Calculated properties

BaPb2C2O6F2 in R-3m, rhombohedral, nanosheet, 1-layer-thick film
functional: HSE06
ionization energy: 6.14 eV

(110)-oriented intermetallic YSc2Cu surface in Cmcm, orthorhombic, d_slab = 12.7 Å
functional: r2SCAN
work function Φ: 3.34 eV